{"compound": "Ag3SnF7", "space_group": "Cm", "system": "at 4 GPa", "method": "DFT (PBEsol)", "remark": "doubtful", "mean electronic relative permittivity": 3.739, "long-wavelength refractive index (mean over directions)": 1.934}